1. Rb2LiPuBr6 (P21/c): r2SCAN+U mean Bader basin volume (Rb) 29.9 Å³, mean Bader basin volume (Li) 4.1 Å³, mean Bader basin volume (Pu) 21.2 Å³, mean Bader basin volume (Br) 42.0 Å³